DFT results

Calculations on the (0001) surface of ScNb3O6 [P6322] with r²SCAN (remark: may be polar) yield a surface energy of 2.2 J/m2.
With r2SCAN+rVV10, we obtain for Cs$_3$B$_{11}$CH$_2$ [#107] a net magnetic moment of 0.0 μB/atom.
Calculations on the (0001) surface plane of Bi$_3$Sc$_5$ [#193] with r²SCAN yield an adsorption energy of whole CH4 in r2SCAN of -0.32 eV.
With r²SCAN, we obtain for the (110) surface of FeCo2Ga4 [I4/mmm] a surface energy of 1.5 J/m2.
Calculations on ScYOSe$_2$ [#62] with r²SCAN yield a volume of 20 Å³/atom.
With r2SCAN+rVV10, we obtain for the (110) surface plane of cubic inverse perovskite Ca$_3$SiO (remark: may be polar) a surface energy of 1.6 J/m2.
Calculations on Ru8GeSi7 [Pm-3m] with r²SCAN yield a volume of 13 Å³/atom.
Calculations on Ni$_5$Hf [#216] with r²SCAN yield a volume of 12 Å³/atom.
With r²SCAN, we obtain for Ir7Ga8 [Pm-3m] a theoretical band gap of 0.0 eV.
With HSE06, we obtain for U$_2$MnN$_3$ [#71] a theoretical band gap of 0.0 eV.
Calculations on W$_8$Ti$_2$Se$_{13}$S$_{16}$ [#2] with G0W0 from r2SCAN (with r2SCAN's spin-orbit coupling added) yield a theoretical least direct gap by G0W0 with spin-orbit coupling of 1.14 eV and a theoretical excess of the least direct gap over the band gap by G0W0 with spin-orbit coupling of 0.18 eV.
With r²SCAN, we obtain for U$_2$Sr$_3$N$_6$ [#12] a theoretical band gap of 1.6 eV.
Calculations on Hf$_4$ZnN$_3$ [#194] with r²SCAN yield a shear modulus of 116 GPa and a Young's modulus of 291 GPa.
Calculations on LiMoO$_6$As [#33] with r2SCAN+rVV10 yield a density of 3.75 g/cm³, an energy above competing phases of 61 meV/atom and a cohesive energy of 4.94 eV/atom. Experimentally, it has a density of 4.43 g/cm³ (X-ray density).
Calculations on Ni$_3$Lu$_4$Si$_3$I [#187] with r²SCAN yield a net magnetic moment of 0.0 μB/atom.
Calculations on Ag$_6$Ca$_3$As$_4$S$_{12}$ [#146] with r²SCAN yield a bulk modulus of 34 GPa.
With r²SCAN, we obtain for the (101) surface plane of Au$_3$Cu$_6$Pt$_3$Y [#44] a surface energy of 1.4 J/m2.
With r²SCAN, we obtain for V$_2$PbO$_7$ [#205] a volume of 18 Å³/atom.
Calculations on BiAsS$_4$ [#85] with HSE06+D3 yield a volume of 23 Å³/atom.
With HSE06, we obtain for CdS$_2$ [#113] a theoretical band gap of 2.3 eV.
With r2SCAN+rVV10, we obtain for WTa$_8$ [#162] a mean surface energy of the equilibrium shape of 3.03 J/m², a share of the equilibrium shape on its main form of face of 39 %, a flatness of the equilibrium shape of 1, an elongation of the equilibrium shape of 1.01, a sphericity of the equilibrium shape of 0.95 and a formation energy of a 5 nm particle of 0.403 eV per atom.
With r²SCAN, we obtain for Ta2Ag2Al2C [P-3m1] a density of 9.87 g/cm³, a cohesive energy of 5.55 eV/atom and a states at Fermi level of 0.17 per eV per atom.
With r2SCAN+rVV10, we obtain for Sc$_5$SbTe$_5$ [#12] a density of 5.50 g/cm³, an energy above competing phases of 25 meV/atom, a cohesive energy of 4.68 eV/atom and a states at Fermi level of 0.41 per eV per atom.
Calculations on TiFeSr$_2$O$_6$ [#87] with r²SCAN yield a bulk modulus of 164 GPa.
With r²SCAN, we obtain for B2 BePd [#221] a density of 8.62 g/cm³, an energy above competing phases of -42 meV/atom, a cohesive energy of 4.53 eV/atom and a states at Fermi level of 0.46 per eV per atom. Measurements on it find a density of 8.54 g/cm³ (X-ray density).
Calculations on AuCs$_3$I$_2$ [#164] with r2SCAN+rVV10, without spin-orbit coupling, averaged at 300 K, over all directions yield a mean hole mass of 2.99 mₑ.
With r²SCAN, we obtain for MnNbSb [#129] a density of 7.52 g/cm³, a cohesive energy of 4.32 eV/atom and a states at Fermi level of 0.335 per eV per atom.
With r2SCAN+rVV10, we obtain for Be$_3$N$_2$ [#194] a formation energy of -1.2 eV/atom. When Be3N2 (P63/mmc) is measured, the formation enthalpy is -136.5 kcal/mol (β, hexagonal, 298 K).
With r2SCAN+U+rVV10, we obtain for BaNi2Co2O8 [P2/m] a shear modulus of 47 GPa and a Young's modulus of 122 GPa.
With r²SCAN, we obtain for Si$_2$ON$_2$ [#36] a formation energy of -1.8 eV/atom. In experiments on it, the formation enthalpy is -887.5 kJ/mol, or -1.84 eV/atom (sinoite, 298.15 K).
Calculations on Mg2FeIr2 [C2/m] with r²SCAN yield a theoretical band gap of 0.0 eV.
Calculations on In$_5$TlW$_{12}$Ta$_{18}$ [#25] with r²SCAN yield a formation energy of 0.0 eV/atom.